Simulation summary

compound & space group & method & DOS near EF (about ±0.2 eV) [states/eV per atom] \\
\hline
α-Hg & R-3m & LDA & 0.322 \\